GGA-PBE run on Hf2RuNi [P4/mmm], (110) surface, 4.5 Å film finished: workfunction = 3.87 eV
LDA run on PbSi₂N₄ [I4̄2d], point defect Ga(Pb), 1 in 4 (remark: doubtful: the moment doesn't fit the electron count, so bands are partly filled on this k-mesh) finished: total spin moment per cell = 0.857 Bohr magnetons, largest atomic spin magnetic moment = 0.057 Bohr magnetons
PBE0@PBE run on SnSi₂Ge₃(010) [Imm2], 12.1 Å film, hydrogen-capped finished: EA = 2.93 eV
r²SCAN run on In₂GaAsSb₂(010) [Imm2], 6.7 Å film finished: calculated minimum direct energy gap = 0.469 eV